First-principles data

Calculations on a surface Hf atom (bonded to 6 O, and to C of the adsorbate; 1.4 Å below the adsorbate-free surface's top heavy atom) beside intact adsorbed acetylacetone (enol) on clean (-111)-oriented monoclinic HfO2 surface (surface concentration Γ = 0.76 nm⁻²) with PBEsol ΔSCF on r2SCAN+rVV10 geometries (remark: its lab check passed, but had no case like this; its calibration, in a metal, may not carry over; at best metastable, as a reacted form is lower; less sure for a transition metal in a compound) yield a binding energy E_b of the hafnium 4f7/2 level with respect to the vacuum level of the surface without adsorbates (calibrated to one measured line) of 21.25 eV.